DFT results

Formula  Space group  Case  Theory  Result
ZrTaIr$_{2}$Si$_{2}$(100) surface  #31  t$_{film}$ = 5.8 Å  LDA  work function 4.5 eV
Ta5Sb2As2  C2/m  -  PET-OMAD-S (machine-learned potential)  energy of formation -0.4 eV/atom